DFT results

At the harmonic transition-state theory on RPBE//rev-vdW-DF2 level, the decomposition of surface-bound CCHCO to surface-bound CCHC and oxygen adatom on Ir(100) shows a log10(k1/s⁻¹), forward step, T = 200 °C of -3.9, a log10(k1/s⁻¹), forward step, T = 300 °C of -1.1, a log10(k1/s⁻¹), forward step, T = 400 °C of 0.8 and a common logarithm of the rate constant of the back reaction in s⁻¹ per site, at 300 °C and unit coverages of 7.5.

At the harmonic transition-state theory on RPBE//rev-vdW-DF2 level, the reaction Rh(Cp)* + O* → Rh* + cyclo[CH(O)CHCHCHCH]* on Rh(100) shows a common logarithm of the rate constant of the forward reaction in s⁻¹ per site, at 200 °C and unit coverages of -14.2, a common logarithm of the rate constant of the forward reaction in s⁻¹ per site, at 300 °C and unit coverages of -9.7, a common logarithm of the rate constant of the forward reaction in s⁻¹ per site, at 400 °C and unit coverages of -6.6 and a common logarithm of the rate constant of the back reaction in s⁻¹ per site, at 300 °C and unit coverages of 0.1.

At the harmonic transition-state theory on r²SCAN+rVV10//rev-vdW-DF2 level, the reaction MoOF4* → MoF4* + O* on Mo(110) precovered with 10.7 CO per nm² (1.12 nm² cell) (remark: the same calculation in rev-vdW-DF2 missed its lab check on clean surfaces' barriers; a ligand has nearly left the adsorbed molecule; the barrier may be far too high, as the path may not begin at the reactant's lowest pose; the saddle has no imaginary mode on a rigid slab; may be too fast, as any rise to the separated fragments isn't counted) shows a log10(k1/s⁻¹), forward step, T = 200 °C of 6.2, a log10(k1/s⁻¹), forward step, T = 300 °C of 7.3 and a log10(k1/s⁻¹), forward step, T = 400 °C of 8.1.

According to harmonic transition-state theory on r²SCAN+rVV10//rev-vdW-DF2, the reaction HI* → H* + I* on Ru(0001) precovered with 3.1 Me-amd per nm² (1.59 nm² cell, Me-amd: N,N'-dimethylacetamidinate) (remark: the same calculation in rev-vdW-DF2 missed its lab check on clean surfaces' barriers; the saddle is mainly another motion than the bond's breaking) has a log10(k1/s⁻¹), forward step, T = 200 °C of 11.8, a log10(k1/s⁻¹), forward step, T = 300 °C of 11.8, a log10(k1/s⁻¹), forward step, T = 400 °C of 11.9 and a common logarithm of the rate constant of the back reaction in s⁻¹ per site, at 300 °C and unit coverages of -10.1.

At the harmonic transition-state theory on optB88-vdW//rev-vdW-DF2 level, the reaction Al(CH3)2Cl* → Al(CH3)Cl* + CH3* on Al/Sc-terminated Al3Sc(111) precovered with 4.3 N(CH3)2 per nm² (1.16 nm² cell) (remark: the same calculation in rev-vdW-DF2 missed its lab check on clean surfaces' barriers; the surface itself rearranges; the layer rearranges into a higher form than its reference, and a lower one may exist; an adsorbed state may be short-lived; the saddle has no imaginary mode on a rigid slab; may be too fast, as any rise to the separated fragments isn't counted) shows a log10(k1/s⁻¹), forward step, T = 200 °C of -12.7, a log10(k1/s⁻¹), forward step, T = 300 °C of -8.5 and a log10(k1/s⁻¹), forward step, T = 400 °C of -5.5.

According to harmonic transition-state theory on rev-vdW-DF2, the reaction CpH* → (Cp)* + H* on Al/Cu-terminated η2-CuAl(001) (axes b < c < a) (remark: this method missed its lab check on barriers) has a log10(k1/s⁻¹), forward step, T = 200 °C of 5.6, a log10(k1/s⁻¹), forward step, T = 300 °C of 7.0, a log10(k1/s⁻¹), forward step, T = 400 °C of 8.0, a common logarithm of the rate constant of the back reaction in s⁻¹ per site, at 300 °C and unit coverages of 6.4 and a log10 of the reaction probability per incident gas molecule at 300 °C of 0.0.

According to harmonic transition-state theory on optB88-vdW//rev-vdW-DF2, the elementary step CoCl2* → CoCl* + Cl* on the Si termination of CoSi2(111) at 5.4 nm⁻² Co precoverage (slab area 1.12 × 10⁻¹⁴ cm² per cell) (remark: the same calculation in rev-vdW-DF2 missed its lab check on clean surfaces' barriers) has a log10(k1/s⁻¹), forward step, T = 200 °C of 8.0, a log10(k1/s⁻¹), forward step, T = 300 °C of 8.8, a log10(k1/s⁻¹), forward step, T = 400 °C of 9.4, a common logarithm of the rate constant of the back reaction in s⁻¹ per site, at 300 °C and unit coverages of 10.2 and a log10 of the reaction probability per incident gas molecule at 300 °C of 0.0.

At the harmonic transition-state theory on RPBE//rev-vdW-DF2 level, the reaction H2O* + O* → 2 OH* on Al/Cu-terminated θ-CuAl2(101) shows a common logarithm of the rate constant of the forward reaction in s⁻¹ per site, at 200 °C and unit coverages of 10.3, a common logarithm of the rate constant of the forward reaction in s⁻¹ per site, at 300 °C and unit coverages of 10.6, a common logarithm of the rate constant of the forward reaction in s⁻¹ per site, at 400 °C and unit coverages of 10.8 and a common logarithm of the rate constant of the back reaction in s⁻¹ per site, at 300 °C and unit coverages of 6.4.

At the harmonic transition-state theory on r²SCAN+rVV10//rev-vdW-DF2 level, the reaction Hdmap* → dmap* + H* on Al-terminated NiAl(100) (Hdmap: 1-dimethylamino-2-propanol, dmap: 1-dimethylamino-2-propoxide) (remark: the same calculation in rev-vdW-DF2 missed its lab check on barriers) shows a log10(k1/s⁻¹), forward step, T = 200 °C of 12.5, a log10(k1/s⁻¹), forward step, T = 300 °C of 12.6, a log10(k1/s⁻¹), forward step, T = 400 °C of 12.6, a common logarithm of the rate constant of the back reaction in s⁻¹ per site, at 300 °C and unit coverages of -2.8 and a log10 of the reaction probability per incident gas molecule at 300 °C of 0.0.

At the harmonic transition-state theory on RPBE//rev-vdW-DF2 level, the dissociation of adsorbed SiF2I2 into adsorbed SiF2I and I on the Si/Ti-terminated Ti5Si3(0001) surface (remark: the program warned about an electronic state; an adsorbate has partly split; it probably has a faster way to split) shows a log10(k1/s⁻¹), forward step, T = 200 °C of 11.4, a log10(k1/s⁻¹), forward step, T = 300 °C of 11.6 and a log10(k1/s⁻¹), forward step, T = 400 °C of 11.8.

At the harmonic transition-state theory on rev-vdW-DF2 level, the reaction Pt(CH3)2(Cp)* → Pt(CH3)(Cp)* + CH3* on Si-terminated PtSi(011) (axes b < a < c) (remark: this method missed its lab check on barriers) shows a log10(k1/s⁻¹), forward step, T = 200 °C of 7.6, a log10(k1/s⁻¹), forward step, T = 300 °C of 8.5 and a log10(k1/s⁻¹), forward step, T = 400 °C of 9.1.

According to harmonic transition-state theory on r²SCAN+rVV10//rev-vdW-DF2, the reaction AlClF* → AlCl* + F* on Al-terminated Ni2Al3(10-11) (remark: the same calculation in rev-vdW-DF2 missed its lab check on barriers) has a log10(k1/s⁻¹), forward step, T = 200 °C of 9.3, a log10(k1/s⁻¹), forward step, T = 300 °C of 9.9, a log10(k1/s⁻¹), forward step, T = 400 °C of 10.3 and a common logarithm of the rate constant of the back reaction in s⁻¹ per site, at 300 °C and unit coverages of 6.9.

According to harmonic transition-state theory on optB88-vdW//rev-vdW-DF2, the dissociation of adsorbed CH3CCHC into adsorbed CH2CCHC and H on the Al/Ru-terminated RuAl(110) surface (remark: the same calculation in rev-vdW-DF2 missed its lab check on barriers) has a log10(k1/s⁻¹), forward step, T = 200 °C of 9.1, a log10(k1/s⁻¹), forward step, T = 300 °C of 9.7, a log10(k1/s⁻¹), forward step, T = 400 °C of 10.1 and a common logarithm of the rate constant of the back reaction in s⁻¹ per site, at 300 °C and unit coverages of 8.2.

At the harmonic transition-state theory on rev-vdW-DF2 level, the reaction TaCp(NH)(CO)* → TaCp(NH)* + CO* on N-terminated ε-TaN(10-11) (remark: this method missed its lab check on barriers) shows a log10(k1/s⁻¹), forward step, T = 200 °C of 1.8, a log10(k1/s⁻¹), forward step, T = 300 °C of 3.8, a log10(k1/s⁻¹), forward step, T = 400 °C of 5.2 and a common logarithm of the rate constant of the back reaction in s⁻¹ per site, at 300 °C and unit coverages of 7.2.

According to harmonic transition-state theory on r²SCAN+rVV10//rev-vdW-DF2, dissociation of adsorbed AlH3F into AlH2F* and H* on Al-terminated ZrAl3(110) (D0₂₃ structure) (remark: the same calculation in rev-vdW-DF2 missed its lab check on barriers; the saddle is mainly another motion than the bond's breaking) has a log10(k1/s⁻¹), forward step, T = 200 °C of 12.3, a log10(k1/s⁻¹), forward step, T = 300 °C of 12.4, a log10(k1/s⁻¹), forward step, T = 400 °C of 12.5 and a common logarithm of the rate constant of the back reaction in s⁻¹ per site, at 300 °C and unit coverages of 9.3.

At the harmonic transition-state theory on r²SCAN+rVV10//rev-vdW-DF2 level, the reaction Hf(cyclo[C(CH2)CHCHCHCH])(CH3O)(MeCp)(CH3)* → Hf(CH3O)(MeCp)(CH3)* + cyclo[C(CH2)CHCHCHCH]* on Hf/N-terminated HfN(100) (remark: the same calculation in rev-vdW-DF2 missed its lab check on barriers; an adsorbate's ring lies on the surface, and has nearly left its metal; the saddle has no imaginary mode on a rigid slab) shows a log10(k1/s⁻¹), forward step, T = 200 °C of 9.0, a log10(k1/s⁻¹), forward step, T = 300 °C of 9.8 and a log10(k1/s⁻¹), forward step, T = 400 °C of 10.4.